Computed values

a 3-layer stack of GaSe in AbbA CaaC AccA stacking (sites lettered from the bottom, anions in capitals) was studied in HSE06 on r2SCAN+rVV10 geometries (remark: not checked against measurements), where its atom-averaged electrostatic potential of layer 2 minus that of layer 1 (counting from the bottom) equals 24.0 mV and its atom-averaged electrostatic potential of layer 3 minus that of layer 2 (counting from the bottom) equals -8.8 mV.

a 5-layer stack of BN in Ab Bc Ab Ca Ab stacking (stacking order: bottom → top, anions: uppercase) was studied in rev-vdW-DF2 (remark: not checked against measurements), where its atom-averaged electrostatic potential of layer 2 minus that of layer 1 (counting from the bottom) equals 157.1 mV, its atom-averaged electrostatic potential of layer 3 minus that of layer 2 (counting from the bottom) equals -134.1 mV, its atom-averaged electrostatic potential of layer 4 minus that of layer 3 (counting from the bottom) equals -137.8 mV and its atom-averaged electrostatic potential of layer 5 minus that of layer 4 (counting from the bottom) equals 103.0 mV.